{"compound": "amorphous InGaZnO4 surface at a coverage of 6.9 OH per nm²", "system": "surface Ga atom (bonded to 3 O, and to N of the adsorbate; 1.1 Å below the adsorbate-free surface's top heavy atom) beside intact adsorbed SiH2(NHtBu)2, at a coverage of 0.43/nm²", "method": "r²SCAN ΔSCF on r²SCAN+rVV10 geometries", "remark": "its lab check passed, but had no case like this; one small patch, and a learned potential made the glass; the surface is metastable, as it has a lower form; a bond of the surface opens", "binding energy offset of the gallium 2p3/2 photoemission peak from the substrate's own peak [eV]": 0.56, "ΔBE_initial(Ga 2p3/2) vs. substrate peak [eV]": 0.34, "final-state component of the Ga 2p3/2 CLS (referenced to the substrate line) [eV]": 0.22}
{"compound": "clean (10-10) surface of GaN", "system": "surface Ga atom (bonded to 3 N, and to N of the adsorbate; 0.1 Å below the adsorbate-free surface's top heavy atom; one of 2 alike) beside intact adsorbed N2H4, at a coverage of 1.01/nm²", "method": "HSE06 ΔSCF on r²SCAN+rVV10 geometries", "remark": "its lab check passed, but had no case like this", "binding energy offset of the gallium 2p3/2 photoemission peak from the substrate's own peak [eV]": 0.46}
{"compound": "clean (110) surface of GaAs", "system": "surface Ga atom (bonded to 3 As, and to N of the adsorbate; 0.1 Å below the adsorbate-free surface's top heavy atom; one of 2 alike) beside the adsorbed product of the step Ti(NMe2)4 → Ti(NMe2)3* + NMe2*, at a coverage of 0.74/nm²", "method": "HSE06 ΔSCF on r²SCAN+rVV10 geometries", "remark": "its lab check passed, but had no case like this; the product may have lower forms", "binding energy offset of the gallium 2p3/2 photoemission peak from the substrate's own peak [eV]": -0.20}
{"compound": "hydroxylated β-Ga2O3(010), with 5.8 terminal OH and 5.8 bridging OH per nm²", "system": "surface Ga atom (bonded to 3 O, and to 2 F of the adsorbate; 1.5 Å below the adsorbate-free surface's top heavy atom) beside reacted MoF6 (split into F5MoO (with O from the slab, on Ga) and F (on Ga)), coverage 0.73 per nm²", "method": "PBEsol ΔSCF on r²SCAN+rVV10 geometries", "remark": "its lab check passed, but had no case like this; other products may be lower", "binding energy offset of the gallium 2p3/2 photoemission peak from the substrate's own peak [eV]": 0.39}
{"compound": "clean (110) surface of In0.5Ga0.5As", "system": "surface Ga atom (bonded to 2 As, and to 2 F of the adsorbate; 0.2 Å below the adsorbate-free surface's top heavy atom) beside reacted ClF3 (split into Cl (on As and In), F (on Ga), F (on In) and F (on Ga and In)), at a coverage of 0.69/nm²", "method": "PBEsol ΔSCF on r²SCAN+rVV10 geometries", "remark": "its lab check passed, but had no case like this; the alloy is an ordered stand-in; other products may be lower", "binding energy offset of the gallium 2p3/2 photoemission peak from the substrate's own peak [eV]": 0.00}
{"compound": "clean β-Si3N4(10-10) surface", "system": "Ga atom (in CH3Ga; bonded to C, and to 2 N of the surface) of reacted GaMe3 (split into CH3Ga (on N) and 2 × CH3 (on Si)), at a coverage of 0.76/nm²", "method": "HSE06 ΔSCF on r²SCAN+rVV10 geometries", "remark": "not checked against measurements; other products may be lower", "shift in gallium 2p3/2 core-electron binding energy (ΔCEBE) from Ga bonded to 3 C in the free Ga(CH₃)₃ molecule [eV]": 0.75}